With PET-OMat-S (machine-learned potential), we obtain for ScNaInHg [P4/nmm] an atomic volume of 23.3 A^3/atom.

Calculations on Co2Ni2Ag [R-3m] with EAM (force field) yield an atomic volume of 12.4 A^3/atom.